formula & symmetry & system & theory & remark & result & measured \\
\hline
TaMo & Pm-3m & +1.5% biaxial strain in the (111) plane & SevenNet-l3i5 (machine-learned potential) & - & lowest optical phonon at the zone centre (negative if imaginary) 147.4 cm⁻¹ & - \\
Ru2IrNi & P2/m & at 5 GPa & PBEsol & - & lattice constant a 4.493 Å; lattice constant b 2.641 Å; lattice constant c 4.540 Å; density 14.77 g/cm³; mean distance to the nearest neighbour 2.606 Å; shortest distance from Ni to its first shell of neighbours 2.606 Å & - \\
β-GaN & - & - & HSE06@PBE & - & computed smallest direct gap 2.749 eV & band gap 3.23 eV (cubic, 300 K) \\
beta-Sn3N4 & P63/m & - & PET-MAD-S 1.6 (machine-learned potential) & - & bulk modulus 116 GPa & Sn3N4 (γ, spinel, Fd-3m): bulk modulus 149 GPa (equation of state) \\
Cu6SnMoS8 & Pm & +0.5% biaxial strain in the (001) plane & PET-MAD-S 1.6 (machine-learned potential) & - & volume 18.9 Å³ per atom & - \\
WMoN2 & P3m1 & - & WC & doubtful & mean Fermi velocity 3.242 10⁵ m/s & - \\
MoCoCu2 & Amm2 & +2% uniaxial strain along [100] & PBE & - & longest distance from Co to its first shell of neighbours 2.671 Å; mean transverse strain -0.481 % & - \\
NbP & P-6m2 & +0.75% biaxial strain in the (0001) plane & PBE & - & density of states within about 0.2 eV of the Fermi level 0.288 states/eV per atom; mean Fermi velocity 3.142 10⁵ m/s; energy relative to the unstrained cell 1.492 meV/atom; mean in-plane stress, positive in tension 1.954 GPa & - \\
SrCaHf2O6 & Cmmm & - & MACE-MPA-0+D3(BJ) (machine-learned potential) & - & formation energy -3.61 eV per atom & - \\
GeBi2Sb2Te7 & P-3m1 & - & rev-vdW-DF2 & doubtful: the gap is so narrow that the bands may be inverted & hole mass (harmonic mean over directions) 0.046 m_e & - \\
Zn4SeS3 & P-43m & - & LDA & - & shear modulus (Hill average) 35.71 GPa; Young's modulus (Hill average) 93.65 GPa; elastic constant C11 111.8 GPa; elastic constant C12 67.99 GPa; elastic constant C44 49.53 GPa & - \\
HfNbAlC & P-6m2 & P-6m2 order with 33% unlike pairs & PBE & doubtful & energy relative to the P-3m1 order -19.55 meV/atom & - \\